Simulation summary

compound	case	functional	remark	result
initially bare monoclinic ZrO2(-111), then modified (O replaced by 2 F: 10.5 per nm²)	recoil ejection of ZrF from the surface, kick along the outward normal to the group ZrF as a whole with ligands that it shared with its neighbours, which has 3 Zr-O, 4 Zr-F and 1 F-Zr bonds to the surface and whose Zr lies 4.33 Å below the highest atom, 1.33 nm² cell at 0 K, one trajectory after a recoil of 19.78 eV, the departing fragment being the kicked atoms with any ligands that hung on them, less any that have broken away	r2SCAN molecular dynamics	may be off, as the trajectory didn't conserve energy well	M_frag (atomic spheres) at 278.82 fs 0.00 μB
initially bare Mo(100), then modified (added N: 1.3 per nm²)	recoil ejection of MoN from the surface, kick along the outward normal to the group MoN as a whole with ligands that it shared with its neighbours, which has 9 Mo-Mo and 4 N-Mo bonds to the surface and whose Mo lies 0.60 Å below the highest atom, 0.79 nm² cell at 0 K, one trajectory after a recoil of 8.047 eV, the departing fragment being the kicked atoms with any ligands that hung on them, less any that have broken away	r2SCAN molecular dynamics	-	M_frag (atomic spheres) at 15.04 fs 1.59 μB; M_frag (atomic spheres) at 30.85 fs 2.47 μB; M_frag (atomic spheres) at 53.29 fs 3.74 μB; M_frag (atomic spheres) at 75.75 fs 4.09 μB; M_frag (atomic spheres) at 101.01 fs 4.13 μB; M_frag (atomic spheres) at 145.92 fs 4.51 μB
initially bare wurtzite ZnO(10-10), then modified (O replaced by 2 F: 0.7 per nm²)	recoil ejection of Zn from the surface, kick along the outward normal to the Zn atom, which has 2 Zn-O and 2 Zn-F bonds to the surface and lies 1.36 Å below the highest atom, 1.34 nm² cell at 0 K, one trajectory after a recoil of 9.324 eV, the departing fragment being the kicked atoms with any ligands that hung on them, less any that have broken away	r2SCAN molecular dynamics	-	M_frag (atomic spheres) at 117.8 fs 0.36 μB; M_frag (atomic spheres) at 144.04 fs 0.32 μB